Compound, Space group, Method, Maximum long-time d-shell magnetic moment in the paramagnetic phase [μB], Maximum instantaneous local moment of a d shell [μB], Mass enhancement factor
PdNi3, I4/mmm, PBEsol+DMFT, 0.463, 1.047, 2.743